Simulation summary

DFT (PBEsol) run on Cu2BSe3 (Cmc2_1) finished: density of states within about 0.4 eV of the Fermi energy = 0.517 states/eV per atom
HSE06 hybrid DFT run on Zr2AlFe7Au2 (P2_1), dopant pair: middle finished: density of states within about 0.4 eV of the Fermi energy = 0.414 states/eV per atom, spin polarization near the Fermi level = -21.11 %, total magnetic moment per cell = 36.09 Bohr magnetons, max. atomic spin moment ms = 3.052 Bohr magnetons